Calculated properties

formula  symmetry  system  method  defect formation energy of the +1 charge state for E_F at the valence band edge [eV]  defect formation energy of the 0 charge state for E_F at the valence band edge [eV]
K4BeP2  R-3m  interstitial K, in the growth that favours it most  r2SCAN+rVV10 with HSE06 band edges  -1.25  0.55